tetragonal Sr$_2$CoMnO$_5$ (space group P4/mmm) by DFT (PBE) -> formation energy per atom -2.01 eV atom⁻¹
tetragonal Bi$_4$As (space group I4/mmm) by r²SCAN+D3(BJ) (remark: doubtful: it includes the strain energy of another functional's geometry) -> formation energy per atom 0.24 eV atom⁻¹